Calculated properties

| Formula | Symmetry | Functional | Remark | Result | expt. |
|---|---|---|---|---|---|
| NiInSn3 | C2/m | r2SCAN | - | states at the Fermi level 0.32 per eV per atom | - |
| TmHfF7 | P21 | HSE06 | 4f levels left out | calculated band gap 9.2 eV | - |
| Rb4Ag2SbP | Amm2 | r2SCAN+rVV10 | - | bulk modulus 21 GPa | - |
| Fr2SCl6 | Fm-3m | r2SCAN+SOC | - | valence spin splitting 0.00 meV; valence spin splitting coefficient α 0.00 eV Å; conduction spin splitting 0.00 meV; conduction spin splitting coefficient α 0.00 eV Å | - |
| gadolinium molybdate (Gd2Mo3O12) | Pba2 | r2SCAN shifted to the HSE06 gap | - | refractive index at long wavelengths 1.92; electronic permittivity 3.69; refractive index at 589 nm 1.97; birefringence at long wavelengths 0.034; birefringence at 589 nm 0.038; Abbe number 29 | refractive index 1.848 (orthorhombic, class mm2, single crystal, at 633 nm, in the basal plane, 300 K) |
| Y2Pt4Ga3Sn | P-4m2 | r2SCAN | - | resistivity times mean free path along worst axis 28.9 ×10⁻¹⁶ Ω m² | - |
| KLiTiTe3 | P21/m | r2SCAN+rVV10 | - | energy above hull 27 meV/atom; cohesive energy 3.51 eV/atom; density 4.57 g/cm³; formation energy with spin-orbit coupling -1.014 eV/atom | - |
| Ag5Co3F12 | P-62m | r2SCAN+U | - | magnetisation 0.44 T; spin polarisation at Fermi level -97 % | - |
| BaLaAsO | Pmc21 | r2SCAN+rVV10 | - | energy above hull 129 meV/atom; cohesive energy 5.40 eV/atom; density 5.16 g/cm³ | - |
| La2Rh3PtGe4 | P-4m2 | r2SCAN | - | volume 19 Å³ per atom | - |
| TaCu5Zn4 | P4/mmm | r2SCAN | - | volume 13 Å³ per atom | - |
| Hf3TiBi2P2 | P3m1 | r2SCAN | - | energy of formation -0.9 eV per atom | - |
| Ni2Al | C2/m | r2SCAN | - | permittivity at 633 nm (ε1) -8.1; permittivity at 633 nm (ε2) 19 | - |
| AuAl7 | Fm-3m | r2SCAN | - | volume 16 Å³ per atom | - |
| sodium aurate (NaAuO2) | Cmcm | r2SCAN | - | quadrupole coupling size (O) 9.23 MHz; highest NQR line (O) 2.74 MHz | - |
| Na2Ba2B10O17(OH)2 | C2 | r2SCAN shifted to the HSE06 gap | - | onset of direct absorption at 1 per μm 7.53 eV; calculated onset above band gap 0.91 eV; onset of direct absorption at 10 per μm 8.56 eV; direct absorption at 589 nm 0.00 per μm; efficiency of an ideal solar cell 0.5 μm thick by direct absorption 0.0 % | - |
| MgPd2In | P4/mmm | r2SCAN | - | volume 17 Å³ per atom | - |
| NaMnPuBr6 | P-31c | r2SCAN+U+rVV10 | - | sizes of spin moments (with spin-orbit coupling, Mn) 4.55 μB; sizes of spin moments (with spin-orbit coupling, Pu) 4.63 μB | - |
| BaCa2Zn6 | P6/mmm | r2SCAN | - | bulk modulus 38 GPa | - |
| CsRbMoS4 | P21/m | r2SCAN+rVV10 | - | energy above hull 5 meV/atom; cohesive energy 4.00 eV/atom; density 3.36 g/cm³ | - |
| MgCdSeS | P3m1 | r2SCAN+rVV10 | - | electron density of states mass 0.18 m_e; effective density of conduction states at 300 K 2e+18 per cm³; distance to the next conduction band 1.63 eV; hole mass 1.0 m_e; hole density of states mass 2.2 m_e; effective density of valence states at 300 K 8e+19 per cm³ | - |
| SrCa2O3 | P-3m1 | r2SCAN | - | electron mass (in the ab plane) 0.55 m_e; electron mass (along c) 0.59 m_e | - |
| Y2Pd4Ga3Ge | P-4m2 | r2SCAN | - | states at the Fermi level per eV per atom of its element (Y 4d) 0.72; states at the Fermi level per eV per atom of its element (Pd 4d) 0.29; states at the Fermi level per eV per atom of its element (Ga 4s) 0.032; states at the Fermi level per eV per atom of its element (Ga 4p) 0.48; states at the Fermi level per eV per atom of its element (Ge 4s) 0.022; states at the Fermi level per eV per atom of its element (Ge 4p) 0.23 | - |
| YScAg2Ge2 | P3m1 | r2SCAN | metallic, and in good metals electrons carry most of the heat | bulk over shear modulus 1.90; longitudinal sound speed 4.78 km/s; transverse sound speed 2.66 km/s; mean sound speed 2.96 km/s; Debye temperature 325 K; minimum lattice thermal conductivity 0.76 W/(m K) | - |